When CaZn2P2 (P-3m1) (temperature: 600, doping: 21) is calculated with scattering in proportion to the density of states in r²SCAN with spin-orbit coupling, the S (n-type, 10²¹ cm⁻³, 600 K, 1/τ ∝ DOS) is -41 μV K⁻¹ and the Seebeck coefficient at 600 K and a hole concentration of 10²¹ cm⁻³ with a scattering rate proportional to the density of states is 28 μV K⁻¹.

When cubic TiCu3NaSe4 (P-43m) (temperature: 600, doping: 21) is calculated with scattering in proportion to the density of states in r²SCAN with spin-orbit coupling, the S (n-type, 10²¹ cm⁻³, 600 K, 1/τ ∝ DOS) is -106 μV K⁻¹ and the Seebeck coefficient at 600 K and a hole concentration of 10²¹ cm⁻³ with a scattering rate proportional to the density of states is 60 μV K⁻¹.

We ran Boltzmann transport with scattering in proportion to the density of states (r²SCAN's bands fitted to HSE06's, with spin-orbit coupling) on orthorhombic MgLi2H4 (Pbam) and found that its S (n-type, 10²¹ cm⁻³, 600 K, 1/τ ∝ DOS) is -3 μV K⁻¹ and its Seebeck coefficient at 600 K and a hole concentration of 10²¹ cm⁻³ with a scattering rate proportional to the density of states is 16 μV K⁻¹.

When rhombohedral NbCsF6 (R-3) (temperature: 600, doping: 21) is calculated with scattering in proportion to the density of states in r²SCAN with spin-orbit coupling, the S (n-type, 10²¹ cm⁻³, 600 K, 1/τ ∝ DOS) is -249 μV K⁻¹ and the Seebeck coefficient at 600 K and a hole concentration of 10²¹ cm⁻³ with a scattering rate proportional to the density of states is 314 μV K⁻¹.